{"compound": "K3Sm2TbSe6", "space_group": "C2/m", "method": "r2SCAN+rVV10", "energy spacing of the two uppermost valence bands [eV]": 0.00}
{"compound": "ZrVRu", "space_group": "Imma", "method": "DFT-r2SCAN", "shortest V–Ru bond length [angstrom]": 2.56, "shortest Zr–Ru bond length [angstrom]": 2.93}
{"compound": "NaAlH4", "space_group": "I41/a", "method": "DFT-r2SCAN", "⟨V_Bader⟩(Na) [Å³]": 9.5, "⟨V_Bader⟩(Al) [Å³]": 5.6, "⟨V_Bader⟩(H) [Å³]": 13.2}
{"compound": "MgMn3Br8", "space_group": "R-3m", "method": "r2SCAN+U+rVV10", "ΔH_f [eV/atom]": -1.37}
{"compound": "Y2Cd3Pb3", "space_group": "Pmmm", "method": "DFT-r2SCAN", "ΔH_f [eV/atom]": -0.39}
{"compound": "Y3Au4Si4", "space_group": "Immm", "method": "DFT-r2SCAN", "mean atoms-in-molecules (AIM) charge on Y [e]": 1.80, "mean atoms-in-molecules (AIM) charge on Au [e]": -1.39, "mean atoms-in-molecules (AIM) charge on Si [e]": 0.04}
{"compound": "Ca2Zn7Al", "space_group": "P-4m2", "method": "DFT-r2SCAN", "lightness (L*)": 87, "redness (a*)": -6, "b* coordinate in CIELAB colour space": 13, "C*_ab": 14}
{"compound": "AlBr3·6H2O", "space_group": "R-3c", "method": "r2SCAN+rVV10", "average electron effective mass [m₀]": 0.40}
{"compound": "SrTiF5", "space_group": "C2/c", "method": "r2SCAN+U", "n-type DOS effective mass [m₀]": 20, "conduction band effective density of states N_c at 300 K [cm⁻³]": 2.3e+21, "energy separation to the next conduction band of the same spin [eV]": 0.09, "density of states effective mass of holes [m₀]": 28, "effective density of states in the valence band at 300 K [cm⁻³]": 3.7e+21}
{"compound": "CrMnIrAl", "space_group": "F-43m", "method": "DFT-r2SCAN", "⟨V_Bader⟩(Cr) [Å³]": 12.1, "⟨V_Bader⟩(Mn) [Å³]": 10.8, "⟨V_Bader⟩(Ir) [Å³]": 25.9, "⟨V_Bader⟩(Al) [Å³]": 6.2}
{"compound": "Al17O21N3", "space_group": "P1", "method": "DFT-r2SCAN", "Pugh ratio (K/G)": 1.67, "longitudinal acoustic velocity [km/s]": 10.4, "transverse wave speed c_T [km/s]": 5.99, "average sound velocity [km/s]": 6.65, "Debye temperature θ_D [K]": 947, "minimal lattice thermal conductivity (k_min) [W/(m K)]": 2.8}
{"compound": "LiVF4", "space_group": "P21/c", "method": "r2SCAN+U", "n-type DOS effective mass [m₀]": 22, "conduction band effective density of states N_c at 300 K [cm⁻³]": 2.5e+21, "energy separation to the next conduction band of the same spin [eV]": 0.00, "separation between E_c↑ and E_c↓ [eV]": 1.23, "hole effective mass m_h* [m₀]": 9.7, "density of states effective mass of holes [m₀]": 8.3}